According to r²SCAN, a neutral W-on-In antisite defect in tetragonal InPt6W in P4/mmm, No. 123 (32-atom cell, from the pure elements) has a formation energy of 2.5 eV.

At the BEEF-vdW level, a neutral interstitial Cu atom in monoclinic At2Mn in C2/m, No. 12 (36-atom cell, At-rich) (remark: doubtful) shows a formation energy of 2.0 eV.